Computed values

At the G0W0@ωB97X-D3(BJ)//ωB97X-D3(BJ) level, gaseous Si(CH2Ph)(OMe)3 (name: (benzyl)trimethoxysilane) (remark: not checked against measurements) shows a binding energy of occupied level 27 (counted from the highest, with levels of like energy grouped) of 31.6 eV.